Computed values

[SevenNet-l3i5 (machine-learned potential)] DyLuPt2Bi2 (space group P-4m2), 1 + 1 superlattice: bulk modulus K = 88 GPa
[PET-OMAD-S (machine-learned potential)] Ti2MoWSe2S2 (space group P3m1), 1 + 1 superlattice: bulk modulus K = 166 GPa
[PET-MAD-S 1.6 (machine-learned potential)] Al2SbAs (space group Pmn21), 2 + 2 superlattice: bulk modulus K = 58 GPa
[GFN1-xTB (tight binding)] Al2Ga2P2AsSb (space group P-4), 2 + 2 superlattice: bulk modulus K = 64 GPa
[PET-MAD-S 1.6 (machine-learned potential)] BaSrCl4 (space group P4/mmm), 1 + 1 superlattice: bulk modulus K = 35 GPa
[Stillinger-Weber (force field)] Cd2Hg2SeSTe2 (space group Pmm2), 1 + 1 superlattice: bulk modulus K = 48 GPa
[SevenNet-l3i5 (machine-learned potential)] MgZnSi2O6 (space group Cm), 1 + 1 superlattice: bulk modulus K = 158 GPa
[DFT-PBE] BaAgBi (space group P63/mmc): bulk modulus K = 33 GPa
[EAM (force field)] Fe2Pt3PdNi2 (space group Pmm2): bulk modulus K = 204 GPa
[PET-OMAD-S (machine-learned potential)] BaLaAl4 (space group P6/mmm): bulk modulus K = 40 GPa
[MACE-MPA-0 (machine-learned potential)] V6NiSi (space group P-4m2), 2 + 2 superlattice: bulk modulus K = 166 GPa
[DFT-r2SCAN] Li2MgAg (space group P4/mmm), 1 + 1 superlattice: bulk modulus K = 35 GPa
[MACE-MPA-0 (machine-learned potential)] Si3CSn2 (space group Cm): bulk modulus K = 70 GPa
[MACE-MPA-0 (machine-learned potential)] K2La2BiSb (space group Pmm2), 2 + 2 superlattice: bulk modulus K = 31 GPa
[MACE-MPA-0 (machine-learned potential)] Mg2Co2N (space group P4/mmm) (remark: not the ground state): bulk modulus K = 108 GPa
[MACE-MPA-0 (machine-learned potential)] CoNiGe4 (space group R-3m): bulk modulus K = 124 GPa
[rev-vdW-DF2] WMoSe4 (space group P-6m2): bulk modulus K = 47 GPa
[Stillinger-Weber (force field)] Cd2Hg2S2TeSe (space group Pm), 1 + 1 superlattice: bulk modulus K = 54 GPa
[MEAM (force field)] NiPd (space group P-6m2), 1 + 1 superlattice: bulk modulus K = 185 GPa
[PET-OMat-S (machine-learned potential)] NiWNb2Mo4 (space group P4/nmm), 2 + 2 superlattice: bulk modulus K = 214 GPa
[PET-OMAD-S (machine-learned potential)] Ti2TaVMo2 (space group Imm2), 1 + 1 superlattice: bulk modulus K = 171 GPa
[DFT-PBEsol] WTeO6 (space group R32), 2 + 2 superlattice: bulk modulus K = 76 GPa
[PET-OMat-S (machine-learned potential)] Ni2SeS (space group R3m), 1 + 1 superlattice: bulk modulus K = 110 GPa
[PET-OMat-S (machine-learned potential)] HfZrTi2Si4 (space group Pm), 1 + 1 superlattice: bulk modulus K = 145 GPa
[PET-MAD-S 1.6 (machine-learned potential)] HfZrMo2N4 (space group P-6m2), 1 + 1 superlattice: bulk modulus K = 222 GPa
[PET-OMat-S (machine-learned potential)] Al4P3As (space group Amm2): bulk modulus K = 79 GPa
[EAM (force field)] Fe2Pt4CuNi (space group Pmma), 2 + 2 superlattice: bulk modulus K = 208 GPa
[PET-OMat-S (machine-learned potential)] FeHgSb2 (space group P-3m1): bulk modulus K = 44 GPa
[GFN1-xTB (tight binding)] AlGaAs2 (space group P3m1), 3 + 3 superlattice: bulk modulus K = 61 GPa
[MACE-MPA-0 (machine-learned potential)] NbSiCSn (space group Pmn21) (remark: doubtful: it relaxed to a cell whose proportions differ from the given one's by over 8%): bulk modulus K = 137 GPa
[MACE-MPA-0 (machine-learned potential)] KAgTa2O6 (space group P4/mmm), 1 + 1 superlattice: bulk modulus K = 186 GPa
[DFT-PBE] HfMoCN (space group P-3m1), 2 + 2 superlattice: bulk modulus K = 265 GPa